DFT results

gaseous SBr⁻, singlet, anion of: sulfur monobromide by ωB97X-D3(BJ) => R_S–Br 2.232 Å